DFT results

Mo(110) slab with a p(2×1) array of O adatoms in threefold-coordinated hollows (½ monolayer), surface Mo atom (bonded to 2 O and 10 Mo, and to S of the adsorbate; 1.1 Å below the adsorbate-free surface's top heavy atom) beside reacted MeSH (split into CH3S (on Mo) and H (on Mo)), surface coverage 0.89 nm⁻² by r²SCAN ΔSCF on r²SCAN+rVV10 geometries (remark: its lab check passed, but had no case like this; other products may be lower) => core-level Mo 3d5/2 binding energy (from the Fermi level, calibrated to one measured line) 228.32 eV, core-level Mo 3d5/2 binding-energy shift (relative to the substrate's own line) 0.43 eV, initial-state part of the Mo 3d5/2 shift (relative to the substrate's own line) 0.51 eV, final-state (screening) part of the Mo 3d5/2 shift (relative to the substrate's own line) -0.08 eV